DFT results

ZnBe3Se4 [I-42m], carriers: holes | PBEsol, with HSE06's band energies | acoustic-phonon share of the inverse hole mobility 1/μh (nearest 5%): 5 % | m*_DOS,h (HSE06 bands): 0.57 m_0